First-principles data

| compound | system | functional | remark | kL (T = 200 K) [W/m·K] | kL (T = 400 K) [W/m·K] | kL (T = 600 K) [W/m·K] |
|---|---|---|---|---|---|---|
| 3C-SiC | hydrogen substitutional on carbon, charge state +3, free-carrier scattering neglected, defect concentration 1 × 10²⁰ cm⁻³ | r²SCAN + T-matrix and Boltzmann transport | this method missed its lab check on dopants that give free carriers; the defect's scattering is probably a little low; rough, as an atom is too loosely held to be harmonic | 234 | 148 | 110 |